DFT results

- Si0.5Ge0.5(100)-(2×1), with one Cl on each dimer atom, etch step (*Si)2(*SiCl)GeCl + HCl(g) → (*Si)2GeCl2 + *SiHCl (HCl breaking the Ge-Si dimer bond), at a site where one Ge atom starts bonded to Cl at 2.16, Si at 2.40, Si at 2.41, Si at 2.46 Å, 1.22 nm² cell: RPBE//r2SCAN+rVV10 (remark: not checked against measurements; one random arrangement of the alloy) E_ads before reaction (negative = bound) 0.04 eV, energy of reaction, separated reactants to product 1.10 eV
- P in place of one Cu atom 1.2 Å below the Cu(110) surface, P relaxes off the site: rev-vdW-DF2 Δz of P from the topmost clean-surface atoms (positive outward) 0.84 Å, distance of P from the ideal lattice position 2.00 Å, r(P–nearest Cu) 2.27 Å, QTAIM charge of P -0.33 e, largest atomic displacement in the host lattice 0.12 Å
- the gas-phase ion-pair formation e⁻ + HfCl2(OMe) → HfCl2⁻ + OCH3⁺ (rearranged) + e⁻: B2GP-PLYP-D3(BJ)//ωB97X-D3(BJ) (remark: not checked against measurements) reaction threshold energy from thermochemistry at 0 K 11.19 eV
- compacted SiO2 glass, one H2 molecule, at one cell's bottleneck, in a ring of 8 Si and 8 O atoms, centred 1.92 Å from the nearest atom of the undisturbed glass, closest contact H to O 2.18 Å: r2SCAN+rVV10 (remark: the glass is a bond-switching model) length of the diffusive jump over the energy barrier 2.7 Å, largest net host-atom displacement for the hop across the barrier 0.4 Å, single-jump Ea from the less stable side (coarser settings) 0.08 eV, Em of that single hop from its lower-energy site (coarser settings) 0.36 eV
- initially bare α-Al2O3(0001) with 2.9 × 10¹⁴ O atoms/cm² each replaced by 2 Cl, reaction O(surface) + 2 HCl(g) → 2 Cl(surface) + H2O(g), 1.37 nm² cell: HSE06//r2SCAN+rVV10 (remark: not checked against measurements) mean reaction energy between zero coverage and this coverage -1.36 eV, mean ΔE_rxn from 0.7 nm⁻² up to this coverage -1.26 eV
- dissociation of adsorbed CH2C(CH2)CH2O into adsorbed trimethylenemethane and O on Ru(10-11), tmm: trimethylenemethane: optB88-vdW//rev-vdW-DF2 (remark: not checked against measurements) ΔEr (each adsorbed species calculated separately) -1.10 eV
- bare Ru(0001) versus methylated amorphous SiO2 (a model of SiOCH), with 2.8 Si-CH3 and 1.4 OH per nm², initial uptake of bis(ethylcyclopentadienyl)ruthenium after the inhibitor aniline (100 Pa; a layer with a one-molecule gap in each cell wherever it stays), precursor at 10 Pa: transition-state theory on r2SCAN+rVV10 (no better than guessing on published processes) (remark: this method missed its lab check on sticking probabilities; first steps on ideal surfaces, not a film's selectivity; one patch of a glass that a learned potential made; the slab may have a lower form; this approach missed its lab check on selectivity; uptake on Ru(0001) may be too high; uptake on SiOCH is rough) log10 of the ratio of the uptake rate on Ru(0001) to that on SiOCH at 250 °C 18.6, log10 of the ratio of the uptake rate on Ru(0001) to that on SiOCH at 350 °C 15.6
- InGaZnO4 in the amorphous phase, 96 O atoms, defect-free, quenched sample 1: DFT (r2SCAN) (remark: not checked against measurements; a learned potential made the glass) std dev of initial-state ΔBE(O 1s) over atomic sites 0.37 eV, lowest O 1s core-electron binding energy (CEBE) shift from the site average in the initial-state picture -0.94 eV, highest initial-state O 1s binding energy minus the mean for the same atoms 0.90 eV
- amorphous multicomponent oxide with In, Ga and Zn cations in a mole ratio of 1:3:2, O atom (neighbours Ga at 1.83 Å (which has 4 O), Ga at 1.89 Å (4 O), Zn at 2.01 Å (4 O)), defect-free, quenched sample 4, 1 eV broadening, energy scale calibrated to ZnO's measured peak: r2SCAN with half a core hole (remark: not checked against measurements; a learned potential made the glass) O K-edge XAS peak cross-section (1st of 2 peaks) 1.34 Mb, peak absorption cross section at the oxygen K edge (2nd peak out of 2) 0.44 Mb
- BHN(C(CH3)(NCH(CH3)2))(CH(CH3)2)* → iPr-amd* + BH* on Co(0001), iPr-amd: N,N'-diisopropylacetamidinate: r2SCAN+rVV10//rev-vdW-DF2 (remark: not checked against measurements; its magnetic state may differ from rev-vdW-DF2's) ΔEr (each adsorbed species calculated separately) 0.78 eV
- the reaction 2 Ni(tmeda)Cl2(g) + SiHCl3(g) + 3 H2(g) → Ni2Si(s) + 2 tmeda(g) + 7 HCl(g), tmeda: tetramethylethylenediamine: ωB97M-V with measured sublimation enthalpies and rev-vdW-DF2's formation energy of the solid (remark: this method missed its lab check) heat of reaction at 298 K (ΔH) 2.97 eV
- clean (100) surface of TiN, (1-ethyl-1,4-cyclohexadiene)(ethylbenzene)ruthenium adsorbed on a full inhibitor layer of bis(dimethylamino)dimethylsilane (bound by SiMe2(NMe2)2 → SiC4H12N* + C2H6N*; 1.1 per nm²), 1.78 nm² cell: transition-state theory on optB88-vdW//r2SCAN+rVV10 (remark: not checked against measurements; its electronic state is in doubt; with estimated vibrations) activation energy for molecular desorption from the Arrhenius equation at 250 °C 0.86 eV, log10 of the rate constant for non-dissociative desorption in s⁻¹ at 150 °C 8.8, log10 of the rate constant for non-dissociative desorption in s⁻¹ at 250 °C 10.8, log10 of the rate constant for non-dissociative desorption in s⁻¹ at 350 °C 12.1
- layered hexagonal phase of GaN with a scandium cation fraction of 50%, constrained to stay flat, clamped to the wurtzite phase's (0001) plane at -1% biaxial strain, one quasi-random Ga24Sc24N48 cell: r2SCAN+rVV10 V per cation 23.11 Å³, c/a ratio 1.421, in-plane film stress, averaged over the two in-plane directions (tensile > 0) -22.8 GPa
- amorphous Ga-Zn-O with Ga:Zn = 1:5, O atom (bonded to 4 Zn; 3.90 Å from the defect) at an O vacancy (charge +2; the missing O was bonded to 4 Zn; nearest metals Zn at 2.1 Å, Zn at 2.3 Å, Zn at 2.3 Å, Zn at 2.4 Å and Zn at 2.9 Å): LAK on r2SCAN geometries (remark: such values missed their lab check; a learned potential made the glass) C_Q (e²qQ/h) of ¹⁷O -1.66 MHz
- HfO2 (amorphous, bare surface), reaction aniline → NHPh* + H* (by N-H scission), 1.19 nm² cell, gas at 10 Pa: transition-state theory on ωB97M-V//r2SCAN+rVV10 (remark: r2SCAN+rVV10 missed its lab check on sticking probabilities; one patch of a glass that a learned potential made) Arrhenius activation energy Ea with the adsorbed state as initial state, T = 250 °C 0.56 eV, log10[k(250 °C)/s⁻¹] for the adsorbed precursor state reacting 7.6, log10 kr (reverse reaction, kr in s⁻¹) at 250 °C 8.1, base-10 logarithm of the per-site forward rate in s⁻¹ at 250 °C, assuming no reverse reaction 4.4
- adsorbed Mo(CO)6 on tetragonal MoSi2(112) (Si termination, 2.4 Cl/nm² preadsorbed), 1.65 nm² cell: optB88-vdW//rev-vdW-DF2 (remark: the same calculation in rev-vdW-DF2 missed its lab check on clean surfaces) energy of adsorption (negative = exothermic) -0.71 eV
- reaction Co(iPr-dad)2* → Co(CH3CH(CH3)NCHCHNC(CH3)CH3)(iPr-dad)* + H* on Al/Co-terminated CoAl(110), iPr-dad: 1,4-diisopropyl-1,4-diazabutadiene: RPBE//rev-vdW-DF2 (remark: this method puts whole depositions too far uphill; the program warned about an electronic state) ΔEr (each adsorbed species calculated separately) -1.59 eV
- gaseous Co(tmeda)(CH3O)Cl, tmeda: tetramethylethylenediamine: ωB97M-V//ωB97X-D3(BJ) spin multiplicity M of the ground electronic state 4
- amorphous multicomponent oxide with In, Ga and Zn cations in a mole ratio of 2:3:1, In atom (with a share of the trapped electrons; neighbours O at 2.13, 2.19, 2.21 and 2.34 Å; nearest metal Ga at 2.72 Å; 2.93 Å from the defect) at interstitial H (charge -1; as a hydroxyl; nearest metals Zn at 2.4 Å, In at 2.5 Å, In at 2.5 Å, In at 2.6 Å and In at 2.9 Å): r2SCAN ΔSCF (remark: not checked against measurements; a learned potential made the glass; metals trap two of the electrons, and in HSE06 such forms are almost never as stable as charge +1; includes a lasting rearrangement of the glass; without the cell's charged background, about 0.2 eV higher per unit of positive charge) ΔEB(In 3d) with respect to the pristine-film In average -0.35 eV
- MoCl adsorbed on Mo(321) precovered with 16.2 Si per nm², 1.11 nm² cell: r2SCAN+rVV10//rev-vdW-DF2 (remark: the same calculation in rev-vdW-DF2 missed its lab check on clean surfaces) ΔEf (vs. Mo(s), HCl(g), H2(g)) -1.44 eV
- SiH3OH adsorbed on Si-terminated t-WSi2(112): detailed balance with unit sticking on optB88-vdW//rev-vdW-DF2 (remark: the same calculation in rev-vdW-DF2 missed its lab check on binding energies) log10 of the desorption rate constant in s⁻¹ at 200 °C 10.6, log10 of the desorption rate constant in s⁻¹ at 300 °C 11.5, log10 of the desorption rate constant in s⁻¹ at 400 °C 12.1
- SiF2/Si(100)-(2×1) with OH and H on opposite ends of each dimer and every OH on the same side of the row, coverage 0.85 per nm², reacted: SiOHF2 (with OH from the surface, on Si): rev-vdW-DF2//r2SCAN+rVV10 (remark: not checked against measurements; other products may be lower) reactive adsorption energy from the gas (negative if exothermic) -2.25 eV
- the gas-phase oxidative addition PtCl2(CO) + H2 → PtH2Cl2(CO): ωB97X-D3(BJ) (remark: a species has a lower, rearranged form) d(H–H) of the cleaved bond in the product 1.95 Å, Mayer bond index of the former H–H bond in the product 0.04, Pt-H distance (shorter new bond in the product) 1.50 Å, Pt-H Mayer bond order (shorter new bond in the product) 0.93, Pt-H distance (longer new bond in the product) 1.54 Å, Pt-H Mayer bond order (longer new bond in the product) 0.84
- nickel monoaluminide in Pm-3m, freestanding 1.73 nm (111) film, 21 atomic layers, both faces Al-terminated, 300 K, current along [1-21]: DFT (r2SCAN) (remark: not checked against measurements) conductance per unit width in the ballistic limit 15.8 G₀/nm, Sharvin conductance per unit cross section GSh/A 0.707 ×10¹⁵ S/m², ballistic conductance per unit area relative to bulk 0.675, conductivity ratio σ/σ_bulk assuming equal, constant relaxation times 0.592
- isolated neutral Y–Xe atom pair, lowest electronic state found, head-on collision, by centre-of-mass energy: scalar-relativistic LDA (remark: not checked against measurements) distance of closest approach r0 at E = 1 eV 2.513 Å, distance of closest approach r0 at E = 3 eV 2.258 Å, distance of closest approach r0 at E = 10 eV 1.939 Å, distance of closest approach r0 at E = 30 eV 1.626 Å, distance of closest approach r0 at E = 100 eV 1.275 Å, distance of closest approach r0 at E = 300 eV 0.971 Å
- dipolar dissociation (DD) channel e⁻ + CoI3 → I⁻ + [CoI2]⁺ + e⁻ (gas phase): ωB97M-V//ωB97X-D3(BJ) (remark: not checked against measurements; a ground state's spin is unsure) reaction threshold energy from thermochemistry at 0 K 7.27 eV
- a free-standing (001) film of 6 cation layers cut from monoclinic (P21/c) HfO2, 2×1 cell, bare, doped with 1 Si for Hf per 53 Å² cell, dopants in the outermost cation layer: LDA on r2SCAN+rVV10 geometries (remark: the same calculation in r2SCAN+rVV10 missed its lab check; includes a lasting rearrangement of the host) seg. energy vs. mid-slab position (negative = favourable) -2.025 eV per Si
- organosilicate glass (SiCOH) with CH2 as a quarter of its bridges (modelled as Si32C16O48H32), reaction Si-C + HF → Si-F + H-C of one molecule with one Si-C bond, at the bond with the lowest transition state found: rev-vdW-DF2 on r2SCAN+rVV10 geometries (remark: barely checked against measurements; the glass is a bond-switching model; probably about 0.2 eV too low, to judge by coupled cluster on molecules) activation energy relative to the molecule's lowest-energy state next to the bond 1.59 eV
- beta-silicon nitride, Si(N) center, charge +2, spin 1/2, on the N site with 3 Si at a mean 1.73 Å, about C1 symmetry, nucleus: N with 3 Si at 1.68 to 1.75 Å, 3.03 Å from the atom with the most spin: PBEsol on HSE06 geometries isotropic ¹⁴N hfcc 14.9 MHz, ¹⁴N anisotropic hyperfine constant b (A∥ = a + 2b) 4.79 MHz, quadrupolar coupling constant CQ for nitrogen-14 -1.56 MHz, spin-up minus spin-down electron count in the atom's Voronoi cell 0.092 electrons
- single F adatom on 1L-MoS2: rev-vdW-DF2 (remark: not checked against measurements) adsorption energy referenced to the isolated gas-phase atom (negative if bound) -1.727 eV
- 4H-SiC in P63mc, Be migration by the interstitial mechanism, path: the lowest for long-range travel within one plane, charge +2: DFT (PBEsol) (remark: not checked against measurements) activation barrier for hopping 1.89 eV, migration volume (positive if pressure raises the barrier) 2.5 Å³, dE_m/dε for in-plane biaxial strain, (001) plane (ε > 0 in tension) -15 meV/%, smallest signed change in migration barrier per unit tensile strain over all orientations, uniaxial stress along [100] -16 meV/%, upper limit over orientations of the slope of hopping barrier versus tensile strain, uniaxial loading along [100] -1 meV/%
- polar orthorhombic (Pca21) ZrO2 with Mg on 9.38% of the cation sites and compensating vacancies on 4.69% of the O sites, stress-free, one quasi-random Zr29Mg3O61 cell, lowest unconstrained path found for polarization reversal in 32 formula units: DFT (r2SCAN) (remark: not checked against measurements; a more distorted form of the stress-free polar phase is lower; its saddle is one of uniform reversal) switching barrier Eb 14.5 meV per formula unit